diffusion of the interstitial C along the coincidence interface of RuAl(110) with Ti(0001), 10:18 coincidence cell, rotation angle 5.3°, Ti strained by -2.2% and -4.2% by DFT (r2SCAN) (remark: this method missed its lab check; an idealized interface; the defect probably lies lower away from the interface) → segregation energy from the same defect in bulk RuAl (negative if bound) -1.59 eV
rutile SnO₂, Bi-on-Sn substitution (Bi_Sn), net magnetization 0 μB (q = +1), 1 μB (q = 0) by DD-r²SCAN (remark: from an extrapolated curve; such values missed their lab check) → relaxation energy (charge 0, from the geometry of charge +1) 1.00 eV, Huang Rhys factor (charge 0, from the geometry of charge +1) 16
the gas-phase dissociative electron attachment e⁻ + AlCl3(PMe3) → AlCl3⁻ + PMe3 by CCSD(T)//ωB97X-D3(BJ) (remark: not checked against measurements) → thermochemical threshold energy at 0 K 0.22 eV
bare α-Al2O3(0001), N atom (bonded to 2 C and Al, and to Al of the surface; one of 3 alike) of intact adsorbed Al(NMe2)3, coverage 0.73 per nm² by r²SCAN on r²SCAN+rVV10 geometries (remark: partly dissociated, with a bond stretched by over 18%) → Bader charge of N (ground state) -1.51 e, Bader charge of N (with the core hole, counting its charge) -1.32 e, adsorbate's gain of Bader electrons with the core hole (which overstates the charge transfer) 0.15